DFT results

Sb2InS4Cl [P-1]; PBEsol (remark: doubtful); hole eff. mass (directional harmonic avg.) 0.473 m₀
CoVO4 [C2/m]; PBEsol (remark: doubtful); hole eff. mass (directional harmonic avg.) 0.704 m₀
Mg2Cd3STe4 [R3m]; PBEsol; hole eff. mass (directional harmonic avg.) 0.259 m₀; G_VRH 13.61 GPa; Young's modulus (Voigt–Reuss–Hill average) 36.77 GPa; C11 63.35 GPa; C12 31.83 GPa
Ba4Sr2N3H3 [C2/m]; PBEsol; hole eff. mass (directional harmonic avg.) 1.029 m₀; G_VRH 22.16 GPa; Young's modulus (Voigt–Reuss–Hill average) 55.34 GPa; highest Γ-point phonon frequency of the simulation cell 743.8 1/cm; E_mix (ref. Ba2NH and Sr2NH, both P-3m1) 2.714 meV per atom; isotropic Poisson ratio (VRH) 0.249
Sr4Ti2MoRuO12 [I4/mmm]; r2SCAN (remark: doubtful); hole eff. mass (directional harmonic avg.) 3.020 m₀
ScBiSb2S3Te3 [Pm]; r2SCAN+D3(BJ); hole eff. mass (directional harmonic avg.) 0.390 m₀; E_mix (ref. Bi2Sb2S3Te3 and Sc2Sb2S3Te3, both Pm) -9.499 meV per atom
Mg2AlGa3O8 [R-3m]; PBEsol; hole eff. mass (directional harmonic avg.) 1.404 m₀; G_VRH 82.49 GPa; Young's modulus (Voigt–Reuss–Hill average) 214.7 GPa; highest Γ-point phonon frequency of the simulation cell 693.9 1/cm; E_mix (ref. MgAl2O4 and MgGa2O4, both Fd-3m) 5.246 meV per atom; isotropic Poisson ratio (VRH) 0.301
Tl3In2I5 [C2/m]; PBEsol (remark: doubtful); hole eff. mass (directional harmonic avg.) 0.295 m₀
Ca4N2ClI [R-3m]; LDA; hole eff. mass (directional harmonic avg.) 0.524 m₀
Rb2TeSeS4 [P1]; optB88-vdW (remark: doubtful); hole eff. mass (directional harmonic avg.) 1.107 m₀
LiMnCl3 [R-3]; SCAN (remark: doubtful); hole eff. mass (directional harmonic avg.) 2.453 m₀
HfCrRuAl [F-43m]; r2SCAN (remark: doubtful: the gap is so narrow that the bands may be inverted); hole eff. mass (directional harmonic avg.) 0.134 m₀